DFT results

CCSD(T) on pairs of molecules (with Hartree-Fock, MP2 and D4 for the rest) gives NOF (P2_12_12_1) an E_latt from CCSD(T) of 33.5 kJ mol⁻¹.

DFT (r2SCAN) gives the (0001) surface of Mg3Pd (P63/mmc) an E_surf of 0.86 J/m2.

a fit to the RPA's screening (on r²SCAN's bands) gives CdHfO3 (R-3) an inverse range of the dielectric screening of 1.45 Å⁻¹.

DD-r²SCANH with spin-orbit coupling gives BaBe2N2 (I4/mcm) an Eg^dir − Eg (DD-r2SCANH) of 0.05 eV.